Formula	Space group	Case	Functional	Remark	Result	observed
CdHg$_{3}$MgSe$_{5}$	Imm2	-	r²SCAN	doubtful: the gap is so narrow that the bands may be inverted	hole mass (harmonic mean over directions) 0.103 m_e	-
Cr5Ga2C3	R-3m	at 4 GPa	r²SCAN	-	lattice constant a 2.851 Å; lattice constant c 43.91 Å; density 7.016 g/cm³; mean distance to the nearest neighbour 2.080 Å; shortest distance from C to its first shell of neighbours 1.923 Å; longest distance from C to its first shell of neighbours 2.043 Å	-
Mn$_{2}$Co$_{2}$Al$_{7}$	C2/m	under biaxial strain of +2% in the (001) plane, other dimensions fixed	r²SCAN	-	mean distance to the nearest neighbour 2.473 Å; shortest distance from Al to its first shell of neighbours 2.451 Å; longest distance from Al to its first shell of neighbours 2.950 Å	-
Cd3ZnTe4	R3m	-	HSE06	-	lattice constant a 4.565 Å; lattice constant c 44.92 Å; density 5.610 g/cm³; mean distance to the nearest neighbour 2.773 Å	-
Mg$_{2}$Sc$_{6}$O	Fm-3m	4.5 GPa	HSE06	-	density of states within about 0.2 eV of the Fermi level 0.676 states/eV per atom	-
Hf$_{2}$AgAs$_{4}$	P-4m2	-	PBEsol	-	density of states within about 0.2 eV of the Fermi level 0.177 states/eV per atom	-
HfZrIr2Co2Cd2	P-4m2	-	MGGAC	-	density of states within about 0.2 eV of the Fermi level 0.229 states/eV per atom	-
Ta$_{3}$WS$_{6}$	R3	-	PET-OMAD-S (machine-learned potential)	-	shear modulus (Hill average) 81.49 GPa; Young's modulus (Hill average) 207.1 GPa; elastic constant C11 205.4 GPa; elastic constant C12 99.17 GPa; elastic constant C13 119.3 GPa; elastic constant C33 299.0 GPa	-
8H-zinc sulfide	P6$_{3}$mc	+2.4% biaxial strain parallel to (11-20)	N12	-	hole mass (harmonic mean over directions) 0.476 m_e	unstrained ZnS (phase not stated): hole mass = 0.58 m_e (300 K, zincblende and wurtzite not distinguished)
C$_{8}$H$_{6}$S$_{2}$	P2$_{1}$/c	[001], [010] shear strain component = +2.4%	SCC-DFTB+LJ (tight binding)	-	computed band gap 2.56 eV	-
Li$_{2}$CaPH	Cmcm	lattice fixed to that of Li$_{2}$SrPH	r²SCAN	doubtful	hole mass (harmonic mean over directions) 0.481 m_e	-
Nb$_{6}$Mg$_{3}$Ag	Amm2	-	r²SCAN	-	bulk modulus 94 GPa	-
Nb4Al3	P6/mmm	-	r²SCAN	-	computed band gap 0.00 eV	-
C$_{7}$H$_{7}$BrN$_{2}$S	P-1	3 GPa	HSE06+D3	-	computed band gap 4.19 eV	-
InAl4As4Sb	I-4m2	+2.4% biaxial strain in the (001) plane	TASK	-	electron effective mass 0.19 electron masses	-
Cs2InBr5	P4/mmm	-	PBEsol	-	static dielectric constant 8.8	-